{"compound": "rutile titanium dioxide", "space_group": "P4_2/mnm, no. 136", "system": "missing O atom next to a Mg-for-Ti substitution, charge +1, spin 1/2, about C1 symmetry, nucleus: Ti with 6 O at 1.86 to 2.04 Å, 4.51 Å from the atom with the most spin", "method": "HSE06", "remark": "this charge is never the stable one", "⁴⁷Ti isotropic hyperfine coupling constant [MHz]": -0.30, "⁴⁷Ti anisotropic hyperfine coupling b (A∥ = a + 2b) [MHz]": -0.11, "nuclear quadrupole coupling constant CQ of ⁴⁷Ti [MHz]": -22.4, "ηQ": 0.22, "N↑ − N↓ in the atom's Voronoi cell [electrons]": 0.001, "atomic d spin population ρd (PAW sphere) [electrons]": 0.001}